Simulation summary

According to r2SCAN meta-GGA, the (01$\bar{1}$8) surface of Al2 Mn1 Ni4 Si1 (space group R$\bar{3}$m) has a work function φ of 4.72 eV.
At the r2SCAN meta-GGA level, the (010) surface of B4 Er1 W1 (space group Pbam) shows a work function φ of 4.49 eV.
According to DFT (PBEsol), Cd2 Zr1 (space group I4/mmm) has a formation energy of -0.16 eV/atom.
At the r2SCAN+rVV10 level, S3 Sb1 Sc1 (space group Pnma) shows a D$_{calc}$ of 3.26 g/cm³, an energy above the convex hull of competing phases of 35 meV atom⁻¹ and an E$_{coh}$ of 4.48 eV/atom.